Simulation summary

PET-MAD-S 1.6 (machine-learned potential) predicts that Cu on the Cd site in tetragonal CdNaSb (P4/nmm) (1 in 8) has a substitution energy of 0.63 eV.